DFT results

Ba2La3Si3O12F (P6_3/m, hexagonal); DFT (r2SCAN); mean atoms-in-molecules (AIM) charge on Ba 1.62 e; mean atoms-in-molecules (AIM) charge on La 2.27 e; mean atoms-in-molecules (AIM) charge on Si 3.29 e; mean atoms-in-molecules (AIM) charge on O -1.59 e; mean atoms-in-molecules (AIM) charge on F -0.84 e
BaPd4SnAs2 (P4/mmm, tetragonal); DFT (r2SCAN); mean atoms-in-molecules (AIM) charge on Ba 1.31 e; mean atoms-in-molecules (AIM) charge on Pd -0.32 e; mean atoms-in-molecules (AIM) charge on Sn 0.71 e; mean atoms-in-molecules (AIM) charge on As -0.37 e
SrIr (P6_3/mmc, hexagonal); r2SCAN+rVV10; mean atoms-in-molecules (AIM) charge on Sr 1.03 e; mean atoms-in-molecules (AIM) charge on Ir -1.03 e
Ho2Au (Pnma, orthorhombic); DFT (r2SCAN); mean atoms-in-molecules (AIM) charge on Ho 1.35 e; mean atoms-in-molecules (AIM) charge on Au -2.70 e
AgCd3PS6 (Cc, monoclinic); DFT (r2SCAN); mean atoms-in-molecules (AIM) charge on Ag 0.46 e; mean atoms-in-molecules (AIM) charge on Cd 0.96 e; mean atoms-in-molecules (AIM) charge on P 1.54 e; mean atoms-in-molecules (AIM) charge on S -0.81 e
NaRa4B3N6 (Im-3m, cubic); DFT (r2SCAN); mean atoms-in-molecules (AIM) charge on Na 0.88 e; mean atoms-in-molecules (AIM) charge on Ra 1.53 e; mean atoms-in-molecules (AIM) charge on B 2.07 e; mean atoms-in-molecules (AIM) charge on N -2.20 e
InGa4Sn (P6/mmm, hexagonal); DFT (r2SCAN); mean atoms-in-molecules (AIM) charge on In 0.32 e; mean atoms-in-molecules (AIM) charge on Ga -0.13 e; mean atoms-in-molecules (AIM) charge on Sn 0.20 e
Sr3IrSn3 (C2/m, monoclinic); DFT (r2SCAN); mean atoms-in-molecules (AIM) charge on Sr 1.35 e; mean atoms-in-molecules (AIM) charge on Ir -1.57 e; mean atoms-in-molecules (AIM) charge on Sn -0.82 e
CaY2Ag (P4mm, tetragonal); DFT (r2SCAN); mean atoms-in-molecules (AIM) charge on Ca 1.22 e; mean atoms-in-molecules (AIM) charge on Ag -1.76 e
Sc3GaS6 (Cmc2_1, orthorhombic); DFT (r2SCAN); mean atoms-in-molecules (AIM) charge on Sc 1.88 e; mean atoms-in-molecules (AIM) charge on Ga 1.31 e; mean atoms-in-molecules (AIM) charge on S -1.16 e
Mg2Ga6Al (Amm2, orthorhombic); DFT (r2SCAN); mean atoms-in-molecules (AIM) charge on Mg 1.52 e; mean atoms-in-molecules (AIM) charge on Ga -0.57 e; mean atoms-in-molecules (AIM) charge on Al 0.39 e
In12Ga4Ir2O15 (Pnn2, orthorhombic); DFT (r2SCAN); mean atoms-in-molecules (AIM) charge on In 1.24 e; mean atoms-in-molecules (AIM) charge on Ga 1.91 e; mean atoms-in-molecules (AIM) charge on Ir -1.35 e; mean atoms-in-molecules (AIM) charge on O -1.32 e
LaCoTeO6 (P312, trigonal); r2SCAN+U; mean atoms-in-molecules (AIM) charge on La 2.32 e; mean atoms-in-molecules (AIM) charge on Co 1.54 e; mean atoms-in-molecules (AIM) charge on Te 3.41 e; mean atoms-in-molecules (AIM) charge on O -1.21 e
Cu2Cr3TiS8 (R-3m, rhombohedral); DFT (r2SCAN); mean atoms-in-molecules (AIM) charge on Cu 0.64 e; mean atoms-in-molecules (AIM) charge on Cr 1.40 e; mean atoms-in-molecules (AIM) charge on Ti 1.87 e; mean atoms-in-molecules (AIM) charge on S -0.92 e
LiRhP2O7 (P2_1, monoclinic); DFT (r2SCAN); mean atoms-in-molecules (AIM) charge on Li 0.92 e; mean atoms-in-molecules (AIM) charge on Rh 1.56 e; mean atoms-in-molecules (AIM) charge on P 3.88 e; mean atoms-in-molecules (AIM) charge on O -1.46 e
La2NiPdO6 (P2_1/c, monoclinic); r2SCAN+U; mean atoms-in-molecules (AIM) charge on La 2.17 e; mean atoms-in-molecules (AIM) charge on Ni 1.35 e; mean atoms-in-molecules (AIM) charge on Pd 1.42 e; mean atoms-in-molecules (AIM) charge on O -1.18 e